DFT results

We ran HSEsol on Al6Te2Se3S (P3m1) (+2% biaxial strain in the (0001) plane) and found that its electron effective mass is 0.43 electron masses.
We ran rVV10 on Sn3MgO4 (Amm2, #38) and found that its volume is 18.5 Å³ per atom.
When Ti2I3Br3 (Amm2) is calculated with DFT-PBEsol, the density of states within about 0.2 eV of the Fermi level is 0.794 states/eV per atom.
When ordered HgS0.25Te0.75 (P3m1, #156) is calculated with PET-OMat-S (machine-learned potential), the shear modulus (Hill average) is 13.13 GPa, the Young's modulus (Hill average) is 35.07 GPa, the elastic constant C11 is 53.39 GPa, the elastic constant C12 is 29.72 GPa, the elastic constant C13 is 22.70 GPa and the elastic constant C33 is 62.86 GPa.